The reaction Si-N + H2 → Si-H + H-N of one molecule with one Si-N bond in hydrogenated amorphous silicon carbon nitride (SiCN:H) with 39 at.% H (model composition Si₃₆N₂₂C₂₈H₅₄) (one 1.79 Å Si-N bond singled out for a low TS, attacked Si center bearing 1 N and 3 C, outgoing N attached to 3 Si with its other bonds 106° and 115° from the one that breaks) was studied in transition-state theory on r2SCAN+rVV10 (remark: not checked against measurements; the glass is a bond-switching model; other bonds change too; the highest of 2 saddles; rough, as the saddle's unstable mode wasn't resolved; no tunnelling or back reaction), where its log₁₀ A (pre-exponential factor A in s⁻¹, with zero-point correction, 25 °C) equals 6.7, its log₁₀ k (k in s⁻¹, from the reactant complex, 400 °C) equals -5.4, its log10(r/s⁻¹) for the per-bond rate r at 400 °C and an equilibrium gas pressure of 1 bar equals -7.2, its log₁₀ A (pre-exponential factor A in s⁻¹, with zero-point correction, 400 °C) equals 7.6, its log₁₀ k (k in s⁻¹, from the reactant complex, 900 °C) equals 0.2 and its log10(r/s⁻¹) for the per-bond rate r at 900 °C and an equilibrium gas pressure of 1 bar equals -1.6.